Calculated properties

Ir1 Ru1 W2 [Cmmm]
functional: PBEsol
volume: 14.7 Å³ per atom